[GGA-PBEsol] TiSi3O8 (P-4, No. 81): enthalpy of formation = -2.88 eV/atom
[N12] CuMg4Si (I422, No. 97): enthalpy of formation = -0.09 eV/atom
[r²SCAN] Y3Te2Se (P-3m1, No. 164): enthalpy of formation = -1.69 eV/atom
[SG4] InAl2Ti6N3 (C2/m, No. 12): enthalpy of formation = -1.18 eV/atom
[r²SCAN] Ag2ZrLaSb2 (P-3m1, No. 164): enthalpy of formation = -0.54 eV/atom
[r²SCAN] ordered Ti0.5Hf0.5Ir (P4/mmm, No. 123): enthalpy of formation = -0.97 eV/atom
[GGA-PBEsol] GaZr4Hf (P4/mmm, No. 123): enthalpy of formation = -0.17 eV/atom
[GGA-PBEsol] KAlO2 (Pna21): enthalpy of formation = -2.59 eV/atom [lab value: KAlO2 (Pbca): formation enthalpy -1141 kJ/mol (298 K)]
[r2SCAN+SOC] PdNb8 (I4/mmm, No. 139): enthalpy of formation = -0.10 eV/atom
[HSE] CaCu5-type Pt5Sr: enthalpy of formation = -0.60 eV/atom
[rev-vdW-DF2] Ga4In2TeS3Se2 (Cm, No. 8) (remark: doubtful: it includes the strain energy of another functional's geometry): enthalpy of formation = -0.53 eV/atom
[MACE-MPA-0 (machine-learned potential)] HfRbCsCl6 (F-43m, No. 216): enthalpy of formation = -2.15 eV/atom
[r²SCAN] OsSrK2O6 (Fm-3m, No. 225): enthalpy of formation = -1.81 eV/atom
[SevenNet-l3i5 (machine-learned potential)] Zn4CdSe4Te (R3m, No. 160): enthalpy of formation = -0.62 eV/atom
[HSE] CsO4Br (F-43m, No. 216) (remark: doubtful: two programs disagree under PBEsol): enthalpy of formation = -0.36 eV/atom
[r²SCAN] SnMnNa2Te4 (P-4, No. 81) (remark: doubtful: it relaxed to a cell whose proportions differ from the given one's by over 8%): enthalpy of formation = -0.67 eV/atom
[r2SCAN+D4] Ba2BiSbO5 (P21): enthalpy of formation = -2.21 eV/atom
[GGA-PBEsol] Co3Ru3WTa (P4mm, No. 99): enthalpy of formation = -0.12 eV/atom
[PET-OMAD-S (machine-learned potential)] GaZnTi6 (Pm-3, No. 200): enthalpy of formation = -0.24 eV/atom
[GGA-PBEsol] GaCuY2 (P4/mmm, No. 123): enthalpy of formation = -0.43 eV/atom
[GGA-PBEsol] AgBaGe3 (I4mm, No. 107): enthalpy of formation = -0.40 eV/atom
[AM05] ordered Sr0.25Ca0.75Sb2 (Cm, No. 8) (remark: doubtful: it includes the strain energy of another functional's geometry): enthalpy of formation = -0.64 eV/atom
[PET-OMAD-S (machine-learned potential)] Zn3MgS2Te2 (R3m, No. 160): enthalpy of formation = -0.62 eV/atom
[SCAN] Ta2VSiC4 (P3m1) (remark: doubtful: it includes the strain energy of another functional's geometry): enthalpy of formation = 0.01 eV/atom